Computed values

Formula & Space group & Case & Theory & Remark & Result \\
\hline
gas-phase dissociative electron attachment e⁻ + BH2(NMe3) → BH2⁻ + NMe3 & - & - & CCSD(T)//ωB97X-D3(BJ) & not checked against measurements; a ground state's spin is unsure & 0 K thermochemical threshold energy 1.46 eV \\
aqueous conversion of [Fe(C2H3O3)(H2O)4]²⁺ (octahedral, sextet, ligand bound by 1 alcohol O and 1 carboxyl O, protonated at carboxyl O) to [Fe(C2H3O3)(H2O)4]²⁺ (octahedral, sextet, ligand bound by 1 alcohol OH and 1 carboxyl O, protonated at coordinated alcohol O) & - & ligand, in any protonation state: glycolate & r²SCAN-D4/SMD//B3LYP-D4 with no outer waters & not checked against measurements & standard Gibbs free energy change at 25 °C 10.1 kJ mol⁻¹ \\
In2 supported on H-capped Si(111), with a single H atom per top-layer Si atom & - & lowest form found, unreacted with the surface & rev-vdW-DF2 & the same calculation in r2SCAN+rVV10 missed its lab check; rests on an intact structure that is metastable against reacting with the surface & −E$_{form}$ per atom of the adsorbed cluster, relative to isolated adatoms (positive = stable) 0.21 eV; detachment energy of one atom to an isolated adatom 0.43 eV; binding energy per atom relative to free atoms (positive = bound) 1.00 eV \\
Hf2Ga3 & Fdd2 & r2SCAN structure, axes c < a < b & r²SCAN + Boltzmann transport with a constant mean free path & not checked against measurements & three-axis average of the transverse orbital MR at a field-mean free path product of 100 T nm 1.4 %; three-axis average of the transverse orbital MR at a field-mean free path product of 1000 T nm 37 %; ordinary (orbital) longitudinal magnetoresistance averaged over three axes at a field–mean-free-path product of 100 T nm 0.51 %; ordinary (orbital) longitudinal magnetoresistance averaged over three axes at a field–mean-free-path product of 1000 T nm 14 % \\
amorphous indium-zinc oxide (1:2 In:Zn) & - & O atom (bonded to 3 In and 1 Zn; 3.97 Å from the defect) at interstitial H (charge -1; as H on metal; nearest metals Zn at 1.6 Å, In at 2.3 Å, In at 2.5 Å, Zn at 2.8 Å and In at 3.1 Å) & HSE06 on r²SCAN geometries & such values missed their lab check; a learned potential made the glass; the structure isn't a minimum in HSE06; usually not the lowest form at this charge; includes a lasting rearrangement of the glass; the sign means little, as η is near 1 & NQCC C_Q for ¹⁷O 1.79 MHz \\
reaction SiO* → O* + Si* on Ru/Si-terminated CsCl-type RuSi(110) & - & - & rev-vdW-DF2 & not checked against measurements; a pose that displaces a surface atom is lower & reaction energy for separately adsorbed reactants and products 0.36 eV \\
aqueous-phase reaction of F⁻ with SiH(OH)$_2$–OSiH$_3$ (HSQ cluster model) that breaks the Si–O bond & - & 3 further explicit waters, etchant at 1 mol/L, associative path & DLPNO-CCSD(T)/CBS//B3LYP-D4 plus ωB97M-V/SMD solvation & this method missed its lab check & overall free-energy barrier ΔG‡ (25 °C, largest climb from the reactants or any earlier minimum) 55.3 kJ mol⁻¹; base-10 logarithm of the per-bond Eyring rate in s⁻¹ at 25 °C and an etchant concentration of 1 mol L⁻¹ 3.1 \\
the gas-phase oxidative addition Ir(Me-amd)(CO) + SiH4 → IrH(Me-amd)(SiH3)(CO) & - & Me-amd: N,N'-dimethylacetamidinate & ωB97X-D3(BJ) & - & first reactant's Hirshfeld charge on iridium 0.06 e; bond distance d(Si–H) (reactant 2, reacting bond) 1.48 Å; Si–H Mayer bond order in the second reactant (reacting bond) 0.96; net atomic charge of Si in the second reactant from Hirshfeld analysis 0.29 e \\
(110) surface of ZnF$_2$ & - & ligand transfer F* + Al(CH3)3 → CH3* + AlF(CH3)2, which hands CH3 to a top Zn atom (originally bonded to 5 F), 1.65 nm² cell & ωB97M-V//r²SCAN+rVV10 & not checked against measurements & ΔE$_{ads}$ before reaction (negative if bound) -1.68 eV; reaction energy at infinite separation of both reactants and products 0.17 eV \\
amorphous SiO$_2$ capped with amorphous Al$_2$O$_3$ & - & Si atom (bonded to 3 O at 1.64 to 1.72 Å and 1 Al at 2.40 Å; 3.1 Å from the defect's centre; 0.4 Å into the amorphous Al2O3 from the interface) at an O vacancy with added F (charge -1; 1.1 Å into the amorphous Al2O3 from the interface) in a stack & r²SCAN ΔSCF on HSE06 geometries & atoms' shifts narrowly missed their lab check; one small model of the interface; atoms move off their sites; the frozen core made Si's shifts 12% too large in test molecules & Si 2p binding energy shift with respect to the same atom without the defect -1.89 eV \\
hydrogenated amorphous silicon, with 10% H (modelled as H12Si108) & - & reaction Si-Si + H2O → Si-OH + H-Si of one molecule with one Si-Si bond, at one 2.43 Å bond picked for a low transition state and for a low product, with the attacked Si bonded to 4 Si, and the leaving Si to 4 Si at angles of 62°, 91° and 119° to the bond & r²SCAN on r²SCAN+rVV10 geometries & the same calculation in r2SCAN+rVV10 missed its lab check on reaction energies; a learned potential made the glass; some cells of the glass have a lower form & energy of reaction from the separated gas molecule and glass, negative when energetically favored -1.70 eV \\
Al(acac)I2(ads) on Al$_3$Sc(111) terminated by a mixed Al/Sc layer & - & acac: acetylacetonate & rev-vdW-DF2 & - & adsorption zero-point energy difference, adsorbed minus free state -0.04 eV; total net Bader charge summed over the adsorbate atoms -2.54 e; work-function difference between the surface with and without the adsorbate, one adsorbate per 2.03 nm² -0.26 eV; maximum harmonic vibrational wavenumber of the adsorbate 3067 cm-1 \\
ZrO$_2$ in the antipolar Pbca structure with a cation-site Ti doping level of 12.5% & - & stress-free, one quasi-random Zr28Ti4O64 cell & r²SCAN+rVV10 & - & effective coordination of Ti atoms 6.4; mean Ti bond length 2.042 Å; effective coordination of Zr atoms 6.8; mean Zr bond length 2.144 Å; effective coordination of O atoms 3.4; mean O bond length 2.126 Å \\
fluorine substituting for oxygen in amorphous indium gallium zinc oxide (In:Ga:Zn = 4:2:3) & - & at an O site originally bonded to Zn at 2.08 Å, In at 2.11 Å, In at 2.18 Å, In at 2.21 Å & HSE06 (relaxed in HSE06) & a learned potential made the glass; not checked against measurements; one site in one model & reaction energy ΔE for V_O (charge 0) + ½F$_2$ → filled site (charge +1) with E$_F$ at the conduction band minimum (negative if favourable) -4.65 eV; reaction energy ΔE for V_O (charge +2) + ½F$_2$ → filled site (charge +1) with E$_F$ at the conduction band minimum (negative if favourable) -4.58 eV \\
gas-phase dissociation ZrCp2 → ZrCp + Cp & - & - & B2GP-PLYP-D3(BJ)//ωB97X-D3(BJ) & not checked against measurements; a ground state's spin is unsure & energy required to break the bond at T = 0 K 5.11 eV \\
methylated amorphous SiO2 (a model of SiOCH), with 2.8 Si-CH3 and 1.4 OH per nm², carrying the product of O-H* + Ru(tmm)(CO)3 → O-Ru(CO)3(tmm·H)* & - & H2 adsorbed, 1.45 nm² cell, gas at 10 Pa & transition-state theory on HSE06-D3(BJ)//r²SCAN+rVV10 & not checked against measurements; one patch of a glass that a learned potential made; the precursor's own reaction is doubtful; the slab may have a lower form & lg θ$_{eq}$ for molecular adsorption at 250 °C, with no reactions considered -7.5 \\
elementary step CH$_3$NH* → CH$_3$* + NH* on NiSi(111) with mixed Ni/Si termination & - & - & harmonic transition-state theory on r²SCAN+rVV10//rev-vdW-DF2 & the same calculation in rev-vdW-DF2 missed its lab check on barriers & log10 of the rate constant of the forward reaction in s⁻¹ at 200 °C -8.9; log10 of the rate constant of the forward reaction in s⁻¹ at 300 °C -5.1; log10 of the rate constant of the forward reaction in s⁻¹ at 400 °C -2.5; base-10 logarithm of the per-site reverse rate constant in s⁻¹ at 300 °C and unit coverages -14.7 \\
single Fe atom on Se-deficient freestanding monolayer 1T-HfSe$_2$, one Se atom removed from the top surface & - & - & HSE06+rVV10 on r²SCAN+rVV10 geometries & the same calculation in r2SCAN+rVV10 missed its lab check & binding energy at the most stable site, relative to the free atom (positive = bound) 2.88 eV; transition-state energy for penetration relative to the free atom -1.67 eV; energy of the lowest-energy site referenced to the adatom on the pristine sheet -0.33 eV; relative energy of the pass-through transition state (zero: adatom on pristine sheet) 0.89 eV \\
fragmentation of gaseous La(SiH$_3$)Cl$_2$ into LaCl$_2$ and SiH$_3$⁻ upon electron capture & - & - & PBE0-D3(BJ)//ωB97X-D3(BJ) & not checked against measurements & 0 K thermochemical threshold energy 1.00 eV \\
Si(GeH$_3$)(SiH$_3$)(OH)-SiH$_3$/H2O etch reaction (SiGe cluster model, Si-Si bond breaking, aqueous) & - & 3 further explicit waters, in pure water, an alternative to the lowest path found, associative path & ωB97M-V/SMD//B3LYP-D4 & this method missed its lab check & overall free-energy barrier ΔG‡ (25 °C, largest climb from the reactants or any earlier minimum) 108.3 kJ mol⁻¹ \\
gas-phase reaction Al(CH3)2Cp → Al(CH2)Cp + CH4 & - & - & transition-state theory on CCSD(T)//PBE0-D3(BJ) with Lindemann falloff & the same calculation in ωB97M-V missed its lab check on main-group rates & lg(k/s⁻¹) at 300 °C in 100 Pa of N$_2$ -15.5 \\
TaN & P$\bar{6}$m2 & randomly distributed substitutional Cl on N sites, 11.8 per 100 lattice sites, or 24% of the N sites & GGA-PBEsol & the lattice partly rebuilt itself on relaxing; a cell changed shape, which a film might not allow; not fully relaxed & typical nearest-neighbor distance d(Cl–Cl) 2.91 Å; typical distance d(Cl–N) to the closest N atom 2.95 Å; typical distance d(Cl–Ta) to the closest Ta atom 2.39 Å; typical nearest-neighbor distance d(N–N) 2.90 Å; typical distance d(N–Ta) to the closest Ta atom 2.19 Å; typical nearest-neighbor distance d(Ta–Ta) 2.83 Å \\
the reaction CH3C(O)C(CH)CH2* → CH2C(CH)C(CH2)O* + H* on Ru(10-11) & - & - & r²SCAN+rVV10//rev-vdW-DF2 & not checked against measurements & reaction energy for separately adsorbed reactants and products -0.41 eV \\
[WO$_2$F(OH)$_2$(H$_2$O)]⁻ in aqueous solution & - & distorted octahedral, singlet & B3LYP-D4/C-PCM with no outer waters & - & internuclear distance of the W–F bond 2.038 Å; shortest bond length from W to oxo 1.745 Å; longest bond length from W to oxo 1.750 Å; W–OH bond length 1.963 Å; W–O(H2O) bond length 2.478 Å \\